Formula; Symmetry; Case; Theory; Remark; Result
tetragonal Ti₂TaSn; P4₂/mmc, #131; Ta_Sn× center, 32-atom supercell, elemental reference states; MACE-MPA-0 (machine-learned potential); -; E_f 1.0 eV
γ-palladium(II) chloride; -; free-standing 2D crystal, 1-layer slab; rVV10; -; valence band maximum below the vacuum level 6.6 eV
cubic TaNbMoMn; F4̄3m, #216; V_Mn× center, simulation box of 32 atoms; r2SCAN meta-GGA; -; "mean outward NN displacement Δr around the defect -0.002 angstrom; maximum atomic displacement in the host lattice 0.011 angstrom"
trigonal ordered CdS₀.₅Te₀.₅; P3m1, #156; Teᵢ× center, simulation box of 36 atoms; DFT-LDA; -; theoretical electronic gap between occupied and empty levels 0.075 eV
SnSbAs2; R3m; Pb substituting for Sn, 1 in 7; vdW-DF2; doubtful: it relaxed to a cell whose proportions differ from the given one's by over 8%; density of electronic states g(E) within roughly 0.4 eV on either side of the Fermi level 0.562 states/eV per atom
Ni2Pd4AgBi; P4/mmm; -; r2SCAN meta-GGA; -; B0 140 GPa
YSc4N5; R-3m; C substituting for N (site 1 of 3), 1 in 15; MACE-MPA-0 (machine-learned potential); -; substitution energy E_sub 3.7 eV
FeCo3Si4; R3; -; HISS; -; "density of electronic states g(E) within roughly 0.4 eV on either side of the Fermi level 0.113 states/eV per atom; spin polarization near EF 98.35 %; largest local magnetic moment (spin contribution) 1.118 μ_B"
trigonal Ba₂NiPtO₆; P3m1, #156; -; LMBJ; -; conduction-band effective mass 2.86 m0
monoclinic Zr₅C₄N; C2/m, #12; -; DFT-LDA; -; density of electronic states g(E) within roughly 0.4 eV on either side of the Fermi level 0.184 states/eV per atom
tetragonal Ba₂Nb₅O₉; P4/mmm, #123; In_Nb center (5-fold site), site fraction 1/10; MGGAC; -; density of electronic states g(E) within roughly 0.4 eV on either side of the Fermi level 0.202 states/eV per atom
Ta4Pt4SiGe3; Cm; -; r2SCAN meta-GGA; -; "transverse elastic wave velocity in the polycrystal 2.289 km s⁻¹; elastic Debye temperature θD 303.1 K"
Co3Ni; P63/mmc; -; PBEsol+DMFT; -; theoretical bandgap 0.0 eV
monoclinic Cs₅F₄Cl; C2/m, #12; -; r2SCAN meta-GGA; -; theoretical bandgap 5.8 eV
trigonal NaRhS₂; P3̄m1, #164; (112̄0) surface plane, 9.0 Å thick film; MACE-MPA-0 (machine-learned potential); -; γ_surf 0.8 J/m²
hexagonal TaRu₃; P6₃/mmc, #194; Ta_Ru× center, simulation box of 24 atoms; TM; -; density of electronic states g(E) within roughly 0.4 eV on either side of the Fermi level 1.002 states/eV per atom
trigonal W₂CrSe₄Te₂; P3m1, #156; N_Se center (site 1 of 4), site fraction 1/16; PBEsol+DMFT; -; "largest long-lived d-shell local moment in the paramagnetic state 3.055 μ_B; maximum instantaneous local moment of a d shell 3.373 μ_B"
Rh2AgSn2; P4/mbm; -; r2SCAN meta-GGA; -; "unit-cell edge length a 7.571 angstrom; unit cell dimension c 3.077 angstrom; crystallographic density Dx 10.38 g/cm³; average nearest-neighbor distance 2.713 angstrom; shortest nearest-neighbor distance 2.660 angstrom"
monoclinic LiCO₂; P2₁/c, #14; Si_C center, 25% Si-doped; HSE06 hybrid DFT; -; "theoretical max. energy gap near EF 4.864 eV; theoretical electronic gap between occupied and empty levels 4.864 eV"
β-NbPt₃; -; Ag_Nb center (site 2 of 2), site fraction 1/8; GAM; -; substitution energy E_sub 2.4 eV
Y3TaPt12; P4/mmm; neutral Y vacancy (site 2 of 2), 32-atom cell, from the pure elements; DFT (PBEsol); -; E_f 5.6 eV
rhombohedral Cs₃Rb₂AuSb₂; R3̄m, #166; -; DFT (PBEsol); -; elastic Debye temperature θD 113.7 K
tetragonal TaTi₄C₅; I4/m, #87; -; MS-B86bl; doubtful: it includes the strain energy of another functional's geometry; formation energy from the elements -0.9 eV/atom
rhombohedral La₂Co₂Si; R3̄m, #166; V_Si× center, 35-atom supercell, elemental reference states; r2SCAN meta-GGA; -; E_f 3.8 eV